DFT results

When Ca incorporated on the Mg sublattice (Ca_Mg) (11-fold site) in Mg4Ag2Cu (space group R-3m) (1 out of 16) is calculated with SevenNet-l3i5 (machine-learned potential), the substitution energy E_sub is 0.20 eV.
When Bi incorporated on the S sublattice (Bi_S) (site 5 of 7) in Ta2W2S7Te (space group P3m1) (1 out of 21) is calculated with r2SCAN+D3(BJ)-ATM+SOC, the substitution energy E_sub is 2.33 eV.
When Bi incorporated on the Te sublattice (Bi_Te) (site 1 of 2) in Zn3SSeTe (space group Pm) (1 out of 4) is calculated with HSE (remark: doubtful: it includes the strain energy of another functional's geometry), the substitution energy E_sub is 2.31 eV.
We ran r2SCAN+rVV10 on Bi incorporated on the Hf sublattice (Bi_Hf) (5-fold site) in Hf3S4Te2 (space group C2/m) (1 out of 9) (remark: doubtful: it includes the strain energy of another functional's geometry) and found that its substitution energy E_sub is 4.20 eV.
When Ni incorporated on the In sublattice (Ni_In) (6-fold site) in Pd2In3 (space group P-3m1) (1 out of 18) is calculated with vdW-DF-cx (remark: doubtful: it includes the strain energy of another functional's geometry), the substitution energy E_sub is 1.72 eV.
We ran MACE-MPA-0 (machine-learned potential) on Si incorporated on the Se sublattice (Si_Se) in wurtzite MgSe (space group P6_3mc) (1 out of 36) and found that its substitution energy E_sub is 4.56 eV.
When Au substituting for Mo in Mo2C (space group P-31m) (1 in 18) is calculated with optB88-vdW (remark: doubtful: it includes the strain energy of another functional's geometry), the substitution energy E_sub is 2.34 eV.
We ran HSE on Hg incorporated on the Zn sublattice (Hg_Zn) (next to 4 S) in Zn5S2Te3 (space group I-4m2) (1 out of 15) (remark: doubtful: it includes the strain energy of another functional's geometry) and found that its substitution energy E_sub is 1.22 eV.
We ran GGA-PBEsol on Ga incorporated on the W sublattice (Ga_W) in Ba3W2O9 (space group R-3c) (1 out of 4) and found that its substitution energy E_sub is 8.59 eV.
We ran GGA-PBEsol on In incorporated on the Sn sublattice (In_Sn) in Au5Sn (space group R32) (1 out of 4) (remark: doubtful) and found that its substitution energy E_sub is -0.17 eV.
We ran PET-MAD-S 1.6 (machine-learned potential) on Zn incorporated on the In sublattice (Zn_In) in MgAgCuIn (space group F-43m) (1 out of 8) and found that its substitution energy E_sub is 0.00 eV.
When Zn incorporated on the Ti sublattice (Zn_Ti) in Ti3Al (space group P6_3/mmc) (1 out of 18) is calculated with MS-PBEl (remark: doubtful: it includes the strain energy of another functional's geometry), the substitution energy E_sub is 0.24 eV.